Computed values

Au3Sn2Bi2 (C2/m), (110) surface, 8.1 Å film / r2SCAN+SOC (remark: doubtful) / DOS near EF (about ±0.2 eV): 0.425 states/eV per atom
triclinic HfZrMoO6 (#1) / PBEsol+DMFT / long-time d-shell moment in the paramagnet (maximum over sites): 1.737 μ_B / maximum equal-time d-shell moment: 2.162 μ_B